DFT results

1. willemite-II silicon nitride: PBE+D3 (remark: doubtful: it includes the strain energy of another functional's geometry) total energy with respect to the Fd-3m structure -1.03 meV/atom